We ran r2SCAN+rVV10 on an O atom (bonded to C, and to Ru of the surface) of intact adsorbed MeCHO on Ru(0001) with a quarter monolayer of atomic oxygen adsorbed at hcp hollows in a (2×2) arrangement (coverage 0.99 per nm²) and found that its oxygen–carbon bond length is 1.23 angstrom, its O(adsorbate)-Ru(surface) bond distance is 2.13 angstrom and its height above the topmost non-hydrogen atom of the adsorbate-free surface is 0.9 angstrom.

When a (100) superlattice of rutile TiO2 and HfO2 (2 and 2 cation planes in turn, stress-free, space group Pc) is calculated with GGA-PBEsol (remark: not checked against measurements), the softest optical mode frequency at Γ (24 atoms per cell, LO-TO splitting not included) is 76 cm-1 and the highest optical phonon frequency at q = 0 (24-atom cell, no non-analytical correction) is 813 cm-1.

We ran ωB97M-V//ωB97X-D3(BJ) on the gas-phase dissociative electron attachment e⁻ + RuO(OH) → RuO⁻ + OH (remark: not checked against measurements; a ground state's spin is unsure) and found that its thermodynamic threshold (T = 0 K) is 2.55 eV.

We ran RPBE//rev-vdW-DF2 on the surface reaction Al(acac)(CH₃)(ads) → Al(CH₃)(ads) + acac(ads) on RhAl(110) with Al/Rh termination (acac: acetylacetonate) and found that its activation energy (Ea) relative to the adsorbed reactant state is 0.82 eV.

We ran HSE on an O vacancy holding one H in amorphous In-Ga-Zn oxide (In:Ga:Zn = 2:1:2) (mean over sites, Fermi level at the conduction band minimum, against ½O2 and ½H2) (remark: a learned potential made the glass; not checked against measurements) and found that its energy of formation for charge state +1 is 2.92 eV.

We ran rev-vdW-DF2//r2SCAN+rVV10 on dicarbonyl(cyclopentadienyl)(ethyl)ruthenium adsorbed on a-Si₃N₄ slab terminated by NH₂ (4.3 nm⁻²) and NH (4.3 nm⁻²) (1.16 nm² cell) (remark: not checked against measurements; one patch of a glass that a learned potential made; the slab has a lower form) and found that its adsorption energy of the intact molecule, negative when bound is -0.70 eV.

We ran PBEsol on HSE06 geometries on Cᵢ in monoclinic ZrO₂ (space group P2₁/c) (charge -1, spin 1/2, about C1 symmetry, nucleus: Zr with 7 O at 2.05 to 2.34 Å and 1 C at 2.47 Å, 2.47 Å from the atom with the most spin) (remark: this charge is never the stable one; the isotropic part lacks core polarization) and found that its ⁹¹Zr dipolar hyperfine term T (A∥ = a_iso + 2T) is -4.65 MHz.

We ran CCSD(T)//ωB97X-D3(BJ) on gas-phase negative ion formation via e⁻ + ClF₂ → ClF + F⁻ (remark: not checked against measurements) and found that its thermodynamic threshold (T = 0 K) is -2.75 eV.

We ran r2SCAN+rVV10 on a free-standing (001) film of 6 cation layers cut from monoclinic (P21/c) HfO2 (with 2 × (O added as a peroxide) on each face per 26 Å² cell) (remark: not checked against measurements; the k-mesh can miss a band edge) and found that its VBM depth below the mean vacuum level of the two faces is 7.70 eV, its E_vac − E_CBM averaged over both faces is 4.16 eV and its calculated band gap Eg (counting any surface states) is 3.53 eV.

When an O atom (bonded to 1 In, 1 Ga and 1 Zn; 3.78 Å from the defect) at an O vacancy (charge +2; the missing O was bonded to 1 In, 2 Ga and 1 Zn; nearest metals Ga at 2.1 Å, Ga at 2.2 Å, In at 2.7 Å, Ga at 3.0 Å and Zn at 3.1 Å) in amorphous indium gallium zinc oxide with an atomic ratio of In:Ga:Zn = 2:1:1 is calculated with LAK on r2SCAN geometries (remark: such values missed their lab check; a learned potential made the glass; includes a lasting rearrangement of the glass), the ¹⁷O NMR quadrupolar coupling parameter C_Q is 4.36 MHz.

When the bcc Mo(110) / 4 atomic planes of bcc Ta(110) / CsCl-type NiAl(110) junction (listed from the bottom up, matched at 6:6:4 surface cells, strained by up to 2.4%, each crystal's close-packed rows turned from the last one's by 0° then 16°) is calculated with r²SCAN (remark: this method missed its lab check; an idealized interface; a layer is distorted or partly rebuilt), the work of adhesion (between the lower Mo and the Ta) is 5.95 J/m² and the Wad of the Ta/upper NiAl interface is 3.71 J m⁻².

When the gas-phase dissociative electron attachment e⁻ + TiOI → TiO + I⁻ is calculated with CCSD(T)//ωB97X-D3(BJ) (remark: not checked against measurements; some of this molecule's thresholds have a large triples correction), the thermodynamic threshold (T = 0 K) is 0.33 eV.